First-principles data

1. tetragonal Sr$_2$TaVO$_6$ (I4/m): r2SCAN+U and HSE06 static ε$_r$ 25.8
2. cubic CuAu$_3$ (Pm$\bar{3}$m): PBEsol with spin–orbit coupling electrical resistivity at 300 K 6.0 micro-ohm cm; vs experiment: resistivity = 3.7 μΩ cm (ordered L1_2, 298 K, phonon part only, residual resistivity subtracted)
3. ullmannite-type PdSbS: PBEsol with spin–orbit coupling superconducting gap Δ 0.043 meV, London penetration depth λ$_L$ 89 nm, coherence length 1100 nm, phonon-enhanced Sommerfeld coefficient 4.9 mJ/(K² mol of formula units), electronic density of states N(E$_F$) for both spin directions 0.50 per eV per atom, ħω_p 2.6 eV
4. hexagonal Dy$_3$CuSnS$_7$ (P6$_3$): r2SCAN ω$_{LO}$,max 398 cm⁻¹
5. cervantite (SbO$_2$), electron carriers: HSE06 with spin–orbit coupling S (300 K, doping 1e+18 cm⁻³) -523 uV/K, S (300 K, doping 1e+19 cm⁻³) -326 uV/K, S (300 K, doping 1e+20 cm⁻³) -143 uV/K, S (300 K, doping 1e+21 cm⁻³) -31 uV/K
6. Nb2C (P-3m1): r2SCAN axial strain ε$_a$ (%) at a volume strain of 1% 0.33, percent change in lattice parameter c per 1% change in volume 0.34
7. monoclinic BOF (Cm): r2SCAN NLO coefficient d$_{powder}$ 0.79 pm/V, d$_{max}$ for E(2ω) ∥ E(ω) 1.24 pm/V, nonlinear optical Miller delta δ$_M$ 0.591 pm/V
8. LaOI (P4/nmm): r2SCAN+rVV10 formation enthalpy -3.10 eV atom⁻¹